compound	system	theory	remark	oxygen-17 quadrupolar coupling C_Q [MHz]
low-density amorphous structure of InGaZnO4 at 4.75 grams per cubic centimetre	O atom (bonded to 2 Ga and 1 Zn at 1.85 to 1.91 Å), defect-free, quenched sample 2	HSE06 on r2SCAN geometries	such values missed their lab check; a learned potential made the glass	5.68